| crystal | space group | case | theory | result | measured |
|---|---|---|---|---|---|
| h-GaTe | - | - | r2SCAN+rVV10 | E_f -0.41 eV/atom | GaTe (C2/m): formation enthalpy -78 kJ/mol (298 K, calorimetry) |
| GeSe2 | I-42d, tetragonal | temperature: 300 | Boltzmann equation in PET-MAD, on a structure that the potential relaxed and DFT didn't | MLIP-BTE fraction of phonon thermal conductivity arising from intermode tunneling at 300 K 1.96 %; fractional four-phonon scattering rate Γ4/Γ_tot of heat-carrying phonons at 300 K from the Boltzmann transport equation (BTE) using an ML interatomic potential 11.7 %; Λ at κ_cum/κL = 0.5 (MLP-based phonon BTE, 300 K) 31.8 nm; κL along a at 300 K (MLIP, BTE) 3.59 W m-1 K-1; κph,b (300 K, MLIP + BTE) 3.59 W m-1 K-1; c-axis lattice thermal conductivity at 300 K from the Boltzmann transport equation with a machine-learned potential 4.95 W m-1 K-1 | - |
| Ga2PdTe4 | I4/m, tetragonal | temperature: 600, bands: hse06, carriers: electrons, doping: 19 | AMSET without the carriers' screening of phonons (r2SCAN's bands fitted to HSE06's, with spin-orbit coupling) | S (AMSET, ne = 10¹⁹ cm⁻³, T = 600 K) -202 μV/K; maximum n-type power factor at 600 K (AMSET) 16.3 μW/(cm K²); (S²σ)_max along the best-performing axis (n-type, T = 600 K, AMSET) 16.4 μW/(cm K²); n-type power factor anisotropy at 600 K (AMSET, best-axis peak over worst-axis value at the same doping) 1.0; peak n-type ZT at 600 K with an assumed lattice thermal conductivity 0.59 | - |
| Ca2AsSe | R-3m, rhombohedral | - | DFT (r2SCAN) | ρ 3.67 g/cm³; energy of cohesion 4.02 eV/atom; electronic DOS g(EF) 0.385 per eV per atom | - |
| CoCu3Al6 | P-3m1 | - | DFT (r2SCAN) | G-modulus 89 GPa; elastic modulus (E) 217 GPa | - |
| InSbO4 | I41md, tetragonal | temperature: 300 | Boltzmann equation in PET-MAD, on a structure that the potential relaxed and DFT didn't | Tr(κL)/3 at 300 K (BTE, ML interatomic potential) 16.96 W m-1 K-1; BTE-calculated κ_latt in the direction of easiest heat flow at 300 K (ML interatomic potential) 23.02 W m-1 K-1; min. principal κL (300 K, BTE, MLIP) 13.93 W m-1 K-1; highest-to-lowest directional ratio of lattice thermal conductivity κl at 300 K obtained by solving the BTE with a machine learning potential (MLP) 1.65; mean phonon thermal conductivity κph at 300 K for isotopically pure material (Boltzmann transport, machine-learned force field) 17.02 W m-1 K-1; MLIP-predicted mean relative line width of the phonon modes at 300 K from the Peierls-Boltzmann equation 1.06 % | - |
| LiBeSi | P63/mmc | - | DFT (PBEsol) | ρ 1.98 g/cm³; ΔE vs. competing phases 117 meV atom⁻¹; electronic DOS g(EF) 0.22 per eV per atom | - |
| Hf3CN | Fddd, orthorhombic | (001)-oriented surface | DFT (r2SCAN) | electron work function 3.59 eV | - |
| NiCoB | Fmmm, orthorhombic | - | DFT (r2SCAN) | bulk modulus K 264 GPa | - |
| CdHgTe2 | I-42d, tetragonal | temperature: 600, bands: hse06, carriers: holes, doping: 19 | strained cells' stresses (r2SCAN) | P-wave modulus (AMSET input) 59 GPa | - |
| GdBiFe2O6 | Pmn21 | - | HSE06, on the structure from r2SCAN | electronic contribution to the relative permittivity at the HSE06 level 6.03 | - |
| Fe2Dy2Te | P63/mmc, hexagonal | - | DFT (r2SCAN) | E_f -0.54 eV/atom | - |
| GaBiO3 | R3c, rhombohedral | - | r2SCAN+U | ρ 8.94 g/cm³ | - |
| Sr2EuNb4O8Te | P21/m | - | DFT (r2SCAN) | E_f -2.74 eV/atom | - |
| Co2Y3B2N3 | I4/mmm, tetragonal | - | anisotropic Eliashberg theory in r2SCAN | anisotropic Migdal–Eliashberg critical temperature Tc (r²SCAN, SOC-corrected where applicable) 0.0 K | - |
| HfCaTeO6 | P312, trigonal | - | DFT (r2SCAN) | E_f -2.54 eV/atom | - |